DFT results

Task: estimate the PW6B95-D3(BJ)//ωB97X-D3(BJ) result for the protolytic elimination of HCl from WCl6 + HBr to form WBrCl5 in the gas phase (remark: the same calculation in ωB97M-V missed its lab check on activation energies).
Answer: activation enthalpy at 298 K (from separated reactants, singlet path) 109.5 kJ/mol

Task: estimate the r²SCAN-D4//ωB97X-D3(BJ) result for the protolytic elimination of CH4 from Si(CH3)2(OH)2 + H2O to form Si(CH3)(OH)3 in the gas phase (remark: the same calculation in ωB97M-V missed its lab check on activation energies).
Answer: activation enthalpy at 298 K (from separated reactants, singlet path) 145.8 kJ/mol